Simulation summary

[r²SCAN] a-InGaZnO4 (cooling rate 270 K/ps), O atom (bonded to 1 In, 1 Ga and 2 Zn; 3.61 Å from the defect) at an O vacancy holding two H (charge +2; as one H on metal and a hydroxyl; the missing O was bonded to 1 In, 1 Ga and 2 Zn; nearest metals Ga at 1.8 Å, In at 2.1 Å, Zn at 2.4 Å, Zn at 2.5 Å and In at 3.5 Å) (remark: such values missed their lab check; a learned potential made the glass): NQCC C_Q for ¹⁷O = 2.60 MHz, asymmetry parameter η of the electric field gradient tensor = 0.25
[RPBE-D3//r2SCAN+rVV10] SiCl3 adsorbed on α-cristobalite SiO2(101) with 4.9 single silanols per nm², coverage 0.61 per nm², intact (remark: the same calculation in r2SCAN+rVV10 missed its lab check): adsorbate binding energy Eb (more negative = stronger binding) = -0.39 eV